r²SCAN predicts that Li substituting for Pd (site 2 of 3) in La2Pd4AuSb3 [C222] (1 in 12) has a DOS within ~0.4 eV of E_F of 0.389 states/eV per atom.

r²SCAN predicts that W2AlGe3 [Amm2] has a density of 11.30 g/cc, a nearest-neighbor distance averaged over all atoms of 2.680 Å, a lattice constant a of 4.668 Å, a b of 4.668 Å, a c-axis length of 8.259 Å and a mean Ge–neighbor distance (10 nearest neighbors) of 2.721 Å.

r2SCAN+rVV10 predicts that Pb substituting for V (site 2 of 2) in V2TiMoS8 [Pmm2] (1 in 4) has a ΔE_sub of 5.61 eV.

PBEsol gives Fr3CsH4O4 [P1] an atomic volume of 18.4 Å^3/atom.

optB88-vdW predicts that CaLi4AsP [P2/m] has a calculated band gap E_g of 1.05 eV.

EAM (force field) gives NiAgCu4 [P-3m1] a min. optical phonon freq. at Γ (imag. as negative) of 36.77 cm-1.

PBEsol gives a neutral Si-on-Sn antisite (SiSn) (site 1 of 2) in Sn3Si11 [I-4m2] (28-atom supercell) a DOS within ~0.4 eV of E_F of 0.058 states/eV per atom.

PBEsol predicts that W replacing Mo (WMo) in Nb2MoCu [P4/mmm] (on 1 of 8 sublattice sites) has a ΔE_sub of 0.20 eV.